Compound & Space group & Case & Method & Remark & Result \\
\hline
O8 V3 W1 & Pmm2 & O-site N (site 5 of 6), x_N = 6.25% & r2SCAN meta-GGA & - & density of states within about 0.4 eV of the Fermi level 0.265 states/eV per atom; spin polarisation near the Fermi level 76.40 %; net spin moment of the cell 8.912 μB; largest spin moment on one atom 1.423 μB \\
Al6 Nb1 Ti1 & C2/m & neutral Al vacancy (next to 8 Al, 3 Nb and 1 Ti), supercell of 24 atoms & r2SCAN meta-GGA & - & density of states within about 0.4 eV of the Fermi level 0.467 states/eV per atom \\
Ti4Si3Ge & P2/m & neutral Si vacancy (site 2 of 3), 32-atom cell & DFT-LDA & - & density of states within about 0.4 eV of the Fermi level 0.677 states/eV per atom \\
skutterudite CoP3 & - & P-site Te, x_Te = 8.33% & DFT-LDA & doubtful & density of states within about 0.4 eV of the Fermi level 0.261 states/eV per atom \\
Na2MnCoAs2 & P-4m2 & - & DFT (PBEsol) & doubtful & density of states within about 0.4 eV of the Fermi level 0.577 states/eV per atom; spin polarisation near the Fermi level 1.06 %; largest spin moment on one atom 2.242 μB \\
beta-WP2 & - & neutral P vacancy (4-fold site), supercell of 36 atoms & optB88-vdW & - & density of states within about 0.4 eV of the Fermi level 0.324 states/eV per atom \\
E-phase TiNiSi & - & - & r2SCAN meta-GGA & - & density of states within about 0.4 eV of the Fermi level 0.468 states/eV per atom \\
ordered Hf0.2Zr0.8N & R-3m & Zr-site Sn (site 1 of 2), x_Sn = 8.33% & DFT (PBEsol) & - & density of states within about 0.4 eV of the Fermi level 0.307 states/eV per atom \\